Within TM, hexagonal Hf2ZrRuN4 in P-6m2, #187 is found to have a theoretical band gap of 0.0 eV. Within r2SCAN-L, half-Heusler HfIrBi is found to have a theoretical band gap of 0.0 eV. orthorhombic GaAlAsN in Pmc21, #26 was studied in HSE06 hybrid DFT, where its theoretical band gap equals 0.6 eV. Within DFT-LDA, rhombohedral Mg2Sc2Ag3 in R-3m, #166 (on the lattice of Mg2Sc2Pt3) is found to have a theoretical band gap of 0.0 eV. Within HSE12+SOC, TiNi2B2 in I4/mmm is found to have a theoretical band gap of 0.0 eV. Within HSE06+D3(BJ), trigonal W4S5Se3 in P3m1, #156 is found to have a theoretical band gap of 1.1 eV. Within revM06, tetragonal copper indium telluride (CuInTe2) in I-42d, #122 (-0.5% biaxial strain in the (110) plane) is found to have a theoretical band gap of 2.5 eV. In experiments on unstrained CuInTe2 (chalcopyrite, I-42d), the band gap is 0.95 eV (298 K). Within HISS+SOC, orthorhombic BaCaIrAgN in Imma, #74 (-0.5% biaxial strain in the (001) plane) is found to have a theoretical band gap of 0.0 eV.